Computed values

Task: estimate the MACE-MPA-0+D3(BJ) (machine-learned potential) result for the (100) surface of MgBi2O6 [P42/mnm] (4.9 Å film).
Answer: surface energy 1.03 J/m2

Task: estimate the PET-OMAD-S (machine-learned potential) result for the neutral Zn self-interstitial (Zn_i) in tetragonal Zn4GeSiO8 [I-4] (vs. pure elements, 28 atoms/cell).
Answer: formation energy 3.29 eV

Task: estimate the DFT-PBE result for an isolated sheet of orthorhombic SnGeSe2 [Pmc2_1] (layer count 1) (remark: doubtful).
Answer: ionization energy 4.34 eV

Q: What does DFT (LDA) give for As substituting for Si (AsSi) (next to 3 Ge, 2 Si and 5 W) in orthorhombic W2GeSi3 [Fdd2] (substitution level 1/12)?
A: The lattice constant a is 6.459 Å, the lattice constant b is 6.453 Å, the lattice constant c is 15.81 Å, the mean distance from the doped site to its 10 nearest neighbours is 2.666 Å and the change in volume per atom is 0.968 %.

Q: What does HSEsol give for the (11-20) surface of trigonal magnesium phosphide (Mg3P2) [P-3m1] (film thickness 6.2 Å)?
A: The computed band gap is 1.29 eV.
As measured, bulk Mg3P2 (Ia-3) has a band gap of 1.6 eV (approximate value).

Q: What does DFT-PBEsol give for cubic europium hexaboride (EuB6) [Pm-3m] (remark: doubtful)?
A: The density of states within about 0.2 eV of the Fermi level is 0.361 states/eV per atom and the spin polarisation near the Fermi level is 85.86 %.

Q: What does PBE+rVV10L give for Bi substituting for Te (BiTe) in rhombohedral PbCdTe2 [R-3m] (substitution level 1/14) (remark: doubtful: it includes the strain energy of another functional's geometry)?
A: The substitution energy is 1.16 eV.

Task: estimate the DFT-r2SCAN result for the (11-20) surface of HfMoCN [P3m1] (5.9 Å film).
Answer: density of states within about 0.2 eV of the Fermi level 0.565 states/eV per atom

Task: estimate the rVV10 result for a sheet of InGaS2 [P63mc] (2 layers) (remark: doubtful).
Answer: hole mass (harmonic mean over directions) 3.066 m_e

Task: estimate the HSE03 result for the (11-20) surface of hexagonal silicon carbide (SiC) [P-6m2] (film thickness 9.3 Å).
Answer: computed band gap 1.15 eV
Experimentally, bulk SiC (phase not stated) has a band gap of 2.3 eV (298 K, one of two polymorphs).

Q: What does DFT-PBEsol give for the (001) surface of tetragonal gamma-lithium aluminate (film thickness 9.4 Å)?
A: The electron affinity is 2.52 eV.

Q: What does DFT (LDA) give for an isolated sheet of orthorhombic In2PBr [Pmn2_1] (2-layer stack) (remark: doubtful: the gap is so narrow that the bands may be inverted)?
A: The mean electron effective mass is 0.26 m_e.

Q: What does HSE03 give for rhombohedral Sc2ZnSnO6 [R3]?
A: The computed widest gap near the Fermi level is 4.478 eV and the computed gap between filled and empty levels is 4.478 eV.

Task: estimate the EAM (force field) result for the (100) surface of Pd2Au3Ag [C2/m] (6.9 Å film).
Answer: surface energy 1.10 J/m2

Task: estimate the DFT-PBE result for L12 Pd3Fe [Pm-3m].
Answer: volume 14.7 Å³/atom

Task: estimate the DFT-PBEsol result for orthorhombic TiMoP [Pmn2_1].
Answer: density of states within about 0.4 eV of the Fermi level 0.577 states/eV per atom

Task: estimate the DFT-r2SCAN result for the (100) surface of tetragonal LaCoSi [P4/nmm] (film thickness 4.0 Å).
Answer: electron affinity 2.62 eV

Q: What does DFT-r2SCAN give for Re substituting for Mo (ReMo) (next to 4 Mo and 4 W) in monoclinic W5Mo3 [C2/m] (Re doping level: 11.1%)?
A: The density of states within about 0.4 eV of the Fermi level is 0.511 states/eV per atom.

Task: estimate the DFT-HSE06 result for P at a substitutional site (PC) in a sheet of carbon (C) (P doping level: 12.5%).
Answer: computed gap between filled and empty levels 0.872 eV, net spin moment of the cell 1 μB and largest spin moment on one atom 0.154 μB

Q: What does AM05 give for a neutral missing F atom (VF) (next to 2 Co) in monoclinic Na2FeCoF6 [C2/m] (vs. pure elements, 30 atoms/cell) (remark: doubtful: it includes the strain energy of another functional's geometry)?
A: The formation energy is 4.12 eV.

Task: estimate the DFT-PBEsol result for the (0001) surface of hexagonal MoRu3 [P6_3/mmc] (film thickness 6.4 Å).
Answer: density of states within about 0.2 eV of the Fermi level 1.142 states/eV per atom

Task: estimate the SevenNet-l3i5 (machine-learned potential) result for trigonal NiCuAl3 [P-3m1] (remark: without LO-TO splitting).
Answer: highest zone-center phonon frequency 381 cm-1

Task: estimate the DFT-PBE result for Zr3CN [R-3].
Answer: density of states within about 0.4 eV of the Fermi level 0.598 states/eV per atom

Q: What does DFT (LDA) give for the (0001) surface of alpha-quartz silica (film thickness 9.1 Å) (remark: doubtful: it includes the strain energy of another functional's geometry)?
A: The surface energy is 2.62 J/m2.
In the lab, SiO2 (quartz, P3121) shows a mean surface energy of 0.78 J/m² (powder).